Calculated properties

Si4O5N2/Si(001), Si dangling bond (backed by three Si, a model of the Pb1 centre) near the interface, 1.0 Å into the Si from interface 2, total charge 0, reaction: Si-H → bare Si + H in a nearby bond by HISS (remark: one path at one site in one model; the products have a lower arrangement; the same calculation in HSE06 missed its lab check) → energy of the transition state relative to the final state 0.46 eV, reaction energy 2.33 eV
hydrogen-passivated silicon (001) 2×1 surface having SB steps with rebonded edge atoms, reaction BH3(g) + H* → BH2* + H2(g) (exchange with a surface group; the two bonds swap partners) at a surface Si atom that is rebonded to a step, 4.73 nm² surface cell by HSE06-D3(BJ)//r2SCAN+rVV10 (remark: not checked against measurements; a higher saddle may lie on the way; other bonds change too; the saddle covers only a later part of the step) → E_a,rev (from adsorbed products) 0.70 eV
an N dangling bond (backed by two Si) near the interface of nitrided SiO2 on Si0.75Ge0.25(110) strained to Si, 0.3 Å into the amorphous SiO2 from interface 2, total charge +1, reaction: N-H + H in a bond of the channel → bare N + H2 by HISS (remark: one path at one site in one model; the atom ends bonded to another, not bare; a route with other bond changes is lower; not checked against measurements) → energy of the transition state relative to the final state 2.02 eV
hydroxylated β-Ga2O3(010), with 5.8 terminal OH and 5.8 bridging OH per nm², reaction O-H* + InMe2(dmp) → O-InMe(dmp)* + CH4 (first ligand exchange; dmp = 3-dimethylaminopropyl), 1.37 nm² cell by ωB97M-V//r2SCAN+rVV10 (remark: r2SCAN+rVV10 missed its lab check on barriers; a higher saddle may lie on the way; a lower path may exist; other bonds change too) → E_a,rev (from adsorbed products) 1.86 eV